Simulation summary

Q: What does r2SCAN with HSE06 band edges give for Mg_i in perovskite KMgF3 (in the growth that favours it most) (remark: further charges may be stable)?
A: The defect formation enthalpy with the Fermi energy at midgap is 1.07 eV.

Q: What does r²SCAN give for the Mn6Ge2B(11-20) surface (P-62m, No. 189) (top layer Mn, then 2 Mn)?
A: The work function is 3.81 eV.